Simulation summary

At the DFT (PBEsol) level, a neutral Nb vacancy (V(Nb)) (site 2 of 2) in Ti4Nb3Al9 (space group P4/mmm) (32-atom supercell, elemental reference states) shows a formation energy of 1.86 eV.

At the DFT (PBEsol) level, neutral antisite Y on the La sublattice (Y(La)) in LaYO3 (space group P3m1) ((0001) biaxial strain ε = +2%, 30-atom cell, relative to the pure elements) shows a formation energy of -0.23 eV.